IrAlGe (F-43m) by r²SCAN -> density 9.66 g/cm³, cohesive energy 5.36 eV/atom, states at Fermi level 0.513 per eV per atom
Ag7ZnMnIn7Te12Se4 (P1, no. 1) by r2SCAN+rVV10 -> density 5.83 g/cm³, energy above competing phases 31 meV/atom, cohesive energy 3.10 eV/atom
ZnInPS (R3m, no. 160) by r2SCAN+rVV10 -> density 4.45 g/cm³, energy above competing phases 69 meV/atom, cohesive energy 3.33 eV/atom
Sr2CdWO6 (P21/c) by r2SCAN+rVV10 -> density 6.97 g/cm³, energy above competing phases -10 meV/atom, cohesive energy 5.74 eV/atom